beta-oxygen (O) by r²SCAN+D3(BJ)+SOC → largest atomic spin magnetic moment 0.835 Bohr magnetons, largest absolute orbital contribution to an atom's magnetic moment 0.000 Bohr magnetons